Simulation summary

Crystal, Space group, System, Theory, Remark, Result
tetragonal C1 N2 Nb2 V1, "I4/mmm, No. 139", -, GGA-PBE, -, density of states within about 0.2 eV of the Fermi energy 0.569 states/eV per atom
trigonal hafnium ditelluride, "P-3m1, No. 164", -, SCAN, -, density of states within about 0.2 eV of the Fermi energy 0.252 states/eV per atom; ⟨vF⟩ 4.947 10⁵ m/s
tetragonal Fe1 La1 Si1, "P4/nmm, No. 129", "(100) slab, 6.1 Å thin film", GGA-PBEsol, doubtful, density of states within about 0.2 eV of the Fermi energy 1.280 states/eV per atom
MnIrSi, Pnma, "(010) surface, 5.8 Å film", GGA-PBE, -, density of states within about 0.2 eV of the Fermi energy 0.676 states/eV per atom; spin polarization near the Fermi level -33.55 %; maximum spin magnetic moment on a single atom 3.562 Bohr magnetons
titanium, -, "(001) surface slab, with a thickness of about 12 Å", r²SCAN, -, density of states within about 0.2 eV of the Fermi energy 2.011 states/eV per atom
inverse Heusler Mn2RuSi, F-43m, "(110) surface, 6.1 Å film", GGA-PBEsol, doubtful, density of states within about 0.2 eV of the Fermi energy 0.947 states/eV per atom; spin polarization near the Fermi level -1.46 %; maximum spin magnetic moment on a single atom 2.724 Bohr magnetons
InTe, Fm-3m, "(001) surface, 15.7 Å film", GGA-PBEsol, -, density of states within about 0.2 eV of the Fermi energy 0.488 states/eV per atom
PbSiCSn, Pmm2, "sheet, 2 layers", vdW-DF-cx, -, density of states within about 0.2 eV of the Fermi energy 0.273 states/eV per atom